First-principles data

When the reaction [C5H7O2]* + Hf(MeCp)2Me(OMe) → Me* + [C5H7O2]Hf(MeCp)2(OMe) (Hf(MeCp)2Me(OMe) = methoxo(methyl)bis(methylcyclopentadienyl)hafnium) at a full inhibitor layer of acetylacetone (enol) (bound by Hacac + NH2* → C5H7O2* + NH3; 3.4 per nm²) on amorphous Si3N4 with 4.3 NH2 and 4.3 NH per 100 Å² of surface (1.16 nm² cell, gas at 10 Pa) is calculated with transition-state theory on r2SCAN+rVV10 (remark: not checked against measurements; from a constrained structure, not a true saddle; its edge-sharing tetrahedra may be unusually reactive; one patch of a glass that a learned potential made; the final products' energy is unknown; the slab has a lower form; with estimated vibrations), the log10 of the net rate per site in s⁻¹ at 150 °C, ignoring competing reactions is -67.1, the log10 of the net rate per site in s⁻¹ at 250 °C, ignoring competing reactions is -55.3 and the log10 of the net rate per site in s⁻¹ at 350 °C, ignoring competing reactions is -47.2.
When an In substitutional on Ge (In_{Ge}) in alpha-quartz GeO2 in P3121 is calculated with DD-RSH-CAM (remark: the host's gap may be too wide; this method missed its lab check), the (-/0) level relative to the valence band maximum is 3.73 eV and the (-/0) level's depth below the conduction band minimum is 4.94 eV.
We ran transition-state theory on r2SCAN+rVV10 on HfCl4 adsorbed on a full inhibitor layer of ethanol (bound by EtOH → C2H5O* + ½ H2; 4.2 per nm²) on pristine Pt(111) (1.67 nm² cell) (remark: not checked against measurements; the reference layer relaxed to a lower form; with estimated vibrations) and found that its Arrhenius Ea for molecular desorption at 250 °C is 1.60 eV, its lg(A/s⁻¹) for desorption of the undissociated molecule, T = 250 °C is 17.2, its log10 of the first-order rate constant for molecular desorption in s⁻¹ at 150 °C is -1.8, its log10 of the first-order rate constant for molecular desorption in s⁻¹ at 250 °C is 1.8 and its log10 of the first-order rate constant for molecular desorption in s⁻¹ at 350 °C is 4.3.
We ran DD-PBE0 + transition-state theory with r2SCAN prefactors on V_O defect in amorphous In-Ga-Zn oxide, In/Ga/Zn = 3/2/1 (174-atom sample no. 3) (remark: a learned potential made the glass; not checked against measurements; corrected for the glass's own relaxation) and found that its log₁₀(D / cm² s⁻¹) in charge state +2 at 100 °C is -17.6, its log₁₀(D / cm² s⁻¹) in charge state +2 at 200 °C is -14.4, its log₁₀(D / cm² s⁻¹) in charge state +2 at 300 °C is -12.3 and its log₁₀(D / cm² s⁻¹) in charge state +2 at 400 °C is -10.8.